Calculated properties

transition-state theory on r2SCAN+rVV10 (no better than guessing on published processes) gives the initial uptake of tricarbonyl(trimethylenemethane)ruthenium after the inhibitor bis(dimethylamino)dimethylsilane (100 Pa; a layer with a one-molecule gap in each cell wherever it stays) on bare Ru(0001) compared with β-Si3N4(0001) terminated by 6.0 OH and 6.0 NH groups per nm² (precursor at 10 Pa) (remark: this method missed its lab check on sticking probabilities; first steps on ideal surfaces, not a film's selectivity; the limits are for a further step that takes 1 s or no time; the slab has a lower form; this approach missed its lab check on selectivity; uptake on Ru(0001) may be too high) a lower limit of log10 of the uptake rate on Ru(0001) over that on hydroxylated Si3N4 (250 °C) of 12.7, a lower limit of log10 of the uptake rate on Ru(0001) over that on hydroxylated Si3N4 (350 °C) of 11.4, a upper limit of log10 of the uptake rate on Ru(0001) over that on hydroxylated Si3N4 (250 °C) of 14.3 and a upper limit of log10 of the uptake rate on Ru(0001) over that on hydroxylated Si3N4 (350 °C) of 12.6.